Crystal & Symmetry & System & Method & Remark & Mean electron effective mass [electron masses] \\
\hline
HfGeSi4N8 & Pm & - & GLLB-SC & - & 0.58 \\
C2H6S2 & P212121 & - & rVV10 & - & 1.60 \\
Li12As2BiP & Imm2 & - & DFT-PBEsol & doubtful: the gap is so narrow that the bands may be inverted & 0.28 \\
ZnCd2PbSe4 & Cm & - & DFT-PBEsol & doubtful: the gap is so narrow that the bands may be inverted & 0.18 \\
ordered W0.75Mo0.25O3 & Pmm2 & - & LAK & doubtful & 0.30 \\
wurtz-stannite Ag2HgGeS4 & Pmn21 & - & WC & - & 0.09 \\
PbCO3 & Pmmn & at a pressure of 4 GPa & DFT (LDA) & - & 1.28 \\
Li4CaBi2 & R-3m & - & DFT (r2SCAN) & - & 0.34 \\
C10H6B2F4N4 & C2/m & at a pressure of 6 GPa & DFT (LDA) & - & 3.76 \\
KHg2PSe4 & I222 & - & HSEsol & - & 0.15 \\
InBN2 & P3m1 & - & DFT (r2SCAN) & - & 0.20 \\
TlAgNa2F6 & R3 & -1% biaxial strain parallel to (11-20) & DFT (r2SCAN) & - & 0.61 \\
RbBe4As2P & C2/m & - & DFT (r2SCAN) & - & 0.35 \\
PdRb2F3I & Amm2 & - & DFT-PBEsol & - & 0.98 \\
Ti4K2O9 & C2/m & ε_[010] = +2.4%, uniaxial & DFT-PBEsol & - & 2.78 \\
SnBa4Cl10 & I4/m & - & DFT (r2SCAN) & doubtful & 1.90 \\
RbSbTe2 & R3m & - & hybrid DFT (HSE06) & - & 0.16 \\
GeBi2Te4 & R-3m & +2% biaxial strain parallel to (10-10), zero out-of-plane strain & DFT (LDA) & - & 0.13 \\
ordered In0.4Ga0.2Al0.4N & I-4m2 & - & mBJ & - & 0.25 \\
BAs & P42/mnm & - & hybrid DFT (HSE06) & - & 0.35 \\
GaHg2RbTe4 & I222 & at the lattice parameters of RbHg2InTe4 & DFT (r2SCAN) & - & 0.24 \\
ZrMo2O8 & P-3m1 & at 4.5 GPa & SCAN+rVV10 & - & 0.87 \\
Se2S & P1 & - & HSE06+D3 & - & 0.50 \\
LiCuGa2Se2S2 & C2 & - & hybrid DFT (HSE06) & - & 0.21 \\